Simulation summary

r²SCAN gives IrRuSi2 [Cm] a lightness (L*) of 71, an a* of 2, a colour coordinate b* of -6 and a C* (CIELAB color) of 6. r2SCAN+rVV10 gives Y2PTe [R3m] a lightness (L*) of 64, an a* of 6, a colour coordinate b* of 3 and a C* (CIELAB color) of 7. r²SCAN gives ZrHf4C4 [I4/m] a lightness (L*) of 74, an a* of -1, a colour coordinate b* of 7 and a C* (CIELAB color) of 7. r2SCAN+rVV10 gives BiSnInAu2 [C2/m] a lightness (L*) of 87, an a* of 0.00, a colour coordinate b* of 1 and a C* (CIELAB color) of 1. r²SCAN gives V6C2N [P-3m1] a lightness (L*) of 80, an a* of -1, a colour coordinate b* of 1 and a C* (CIELAB color) of 1. r²SCAN predicts that Pb2NaRb3F9 [P-3m1] has a lightness (L*) of 26, an a* of 14, a colour coordinate b* of 1 and a C* (CIELAB color) of 15. r²SCAN gives Zn4RuSc5 [P4/mmm] a lightness (L*) of 73, an a* of 3, a colour coordinate b* of 0.00 and a C* (CIELAB color) of 3. r²SCAN predicts that Os3Sr2B5 [C2] has a lightness (L*) of 68, an a* of -1, a colour coordinate b* of 0.00 and a C* (CIELAB color) of 1. r²SCAN predicts that Fe4ZrY [F-43m] has a lightness (L*) of 80, an a* of 3, a colour coordinate b* of 4 and a C* (CIELAB color) of 6. r²SCAN gives Zn3Sn [P-1] a lightness (L*) of 86, an a* of 0.00, a colour coordinate b* of -2 and a C* (CIELAB color) of 2. r²SCAN predicts that α-CeAl3 [P63/mmc] has a lightness (L*) of 80, an a* of 1, a colour coordinate b* of 3 and a C* (CIELAB color) of 3. r²SCAN predicts that Ga2CuNi2 [P4/mbm] has a lightness (L*) of 79, an a* of -4, a colour coordinate b* of 0.00 and a C* (CIELAB color) of 4. r²SCAN gives Ti4VCo3 [Pmmm] a lightness (L*) of 77, an a* of 1, a colour coordinate b* of -2 and a C* (CIELAB color) of 2. r²SCAN predicts that ZnPt6Ta [P4/mmm] has a lightness (L*) of 81, an a* of 0.00, a colour coordinate b* of -6 and a C* (CIELAB color) of 6. r2SCAN+rVV10 predicts that SnInCa4P2 [Amm2] has a lightness (L*) of 70, an a* of -1, a colour coordinate b* of -4 and a C* (CIELAB color) of 4. r²SCAN predicts that CaLa2Si6 [P6/mmm] has a lightness (L*) of 81, an a* of 2, a colour coordinate b* of 8 and a C* (CIELAB color) of 9. r²SCAN predicts that Sc8CSe4S3 [R-3m] has a lightness (L*) of 57, an a* of 12, a colour coordinate b* of 3 and a C* (CIELAB color) of 12. r²SCAN gives Al3Pd4Sr2 [Cmce] a lightness (L*) of 79, an a* of 0.00, a colour coordinate b* of 8 and a C* (CIELAB color) of 8. r²SCAN predicts that Au2Sr2Ge3 [Cmcm] has a lightness (L*) of 74, an a* of -1, a colour coordinate b* of -4 and a C* (CIELAB color) of 4. r²SCAN predicts that BaIrCuGa2 [P4/mmm] has a lightness (L*) of 69, an a* of 0.00, a colour coordinate b* of -4 and a C* (CIELAB color) of 4. r²SCAN gives Ga4CuPtY2 [Amm2] a lightness (L*) of 78, an a* of 1, a colour coordinate b* of 4 and a C* (CIELAB color) of 4. r²SCAN gives In3Ca7N2 [Cmmm] a lightness (L*) of 68, an a* of -5, a colour coordinate b* of 1 and a C* (CIELAB color) of 5. r²SCAN gives ZnCu2Ni [I-4m2] a lightness (L*) of 85, an a* of -1, a colour coordinate b* of 4 and a C* (CIELAB color) of 4. r²SCAN gives SrNi6Al12 [R-3m] a lightness (L*) of 81, an a* of -1, a colour coordinate b* of 3 and a C* (CIELAB color) of 3.